First-principles data

formula  system  method  remark  ΔγGB (specific resistance change from the clean GB) [fΩ m²]  RA product [fΩ m²]  mean electron reflectivity [%]  Landauer conductance per unit area [×10¹⁵ S/m²]
Mo on the Si site at the (101) twin boundary in MnP-type NiSi  solute coverage of 1.98 nm⁻²  LAK + Landauer transport  the same calculation in r2SCAN missed its lab check on pure metals' clean boundaries; a lower structure may exist; may not be converged  0.91  2.66  62.2  0.2338
Ta at the Σ11 (332)[1-10] STGB in fcc Cu  occupying Cu lattice sites, 3.34 solutes per nm²  LAK + Landauer transport  the same calculation in r2SCAN missed its lab check on pure metals' clean boundaries; may not be converged  0.293  0.479  35.0  0.7293
Mg in fcc Ir (at the Σ3 (112)[1-10] STGB)  occupying Ir lattice sites, 5.52 solutes per nm²  r2SCAN + Landauer transport  this method missed its lab check on pure metals' clean boundaries; may not be converged  0.503  1.08  68.3  0.6339
symmetric Σ5 [001] tilt grain boundary on the (210) plane of CsCl-type RuAl containing Mn in place of Al  solute coverage of 0.84 nm⁻²  r2SCAN + Landauer transport  this method missed its lab check on pure metals' clean boundaries; what a magnetic solute adds depends strongly on the functional; may not be converged  0.070  1.88  71.5  0.3805
Ag at the Σ5 (310)[001] symmetric tilt grain boundary in bcc W  occupying W lattice sites, 1.26 solutes per nm²  PBEsol + Landauer transport  the same calculation in r2SCAN missed its lab check on pure metals' clean boundaries; may not be converged  0.21  1.24  54.1  0.4370
Ti at the Σ5 (001) twist grain boundary in fcc Al  substituting for Al, 2.51 solute atoms per nm²  r2SCAN + Landauer transport  this method missed its lab check on pure metals' clean boundaries; may not be converged  0.296  0.577  45.8  0.7932
Co replacing Sc at the Σ = 11 (113)[1-10] symmetrical tilt grain boundary in Cu3Au-type Al3Sc  solute coverage of 1.81 nm⁻²  r2SCAN + Landauer transport  this method missed its lab check on pure metals' clean boundaries; the functionals differ widely on the added resistance; what a magnetic solute adds depends strongly on the functional; the functionals differ on the solute's moment; may not be converged  -0.070  1.67  48.9  0.2925
P at the Σ9 (114)[1-10] symmetric tilt grain boundary in fcc Rh  occupying Rh lattice sites, 0.82 solutes per nm²  LAK + Landauer transport  the same calculation in r2SCAN missed its lab check on pure metals' clean boundaries; may not be converged  0.045  0.444  51.5  1.160
S occupying Si sites at the (101) twin plane in C54 TiSi2  solute density 2.49 per nm², axis labels chosen so that a < b < c  PBEsol + Landauer transport  the same calculation in r2SCAN missed its lab check on pure metals' clean boundaries; the solute hardly binds there; the solute's site lies off the boundary plane; may not be converged  0.407  1.38  46.9  0.3410
manganese impurity in the Σ = 5 (001) twist grain boundary of bcc molybdenum  occupying Mo lattice sites, 1.01 solutes per nm²  PBEsol + Landauer transport  the same calculation in r2SCAN missed its lab check on pure metals' clean boundaries; what a magnetic solute adds depends strongly on the functional; the functionals differ on the solute's moment; may not be converged  0.010  1.08  57.9  0.5363
F impurity at the hcp Ru (11-22)[1-100] symmetric tilt GB  occupying Ru lattice sites, 4.23 solutes per nm²  r2SCAN + Landauer transport  this method missed its lab check on pure metals' clean boundaries; may not be converged  0.295  0.687  53.5  0.7795
Ta_Al at the (211) twin boundary in θ-CuAl2  solute coverage of 1.36 nm⁻²  r2SCAN + Landauer transport  this method missed its lab check on pure metals' clean boundaries; may include another fault beside the boundary; may not be converged  0.128  1.04  49.8  0.4781